First-principles data

- Hf5Ti3Cr6 [Pm]: r²SCAN density ρ 9.873 g/cm³, mean NN distance 2.542 Å, cell parameter a 7.184 Å, cell parameter along the b axis 3.137 Å, cell length c 10.20 Å, lattice angle β of the conventional cell 99.36 °